[HSEsol] Ga2ScYO6 (R3) (remark: doubtful: it includes the strain energy of another functional's geometry): energy of mixing from YGaO3 and ScGaO3 in the R32 structure = -13.02 meV/atom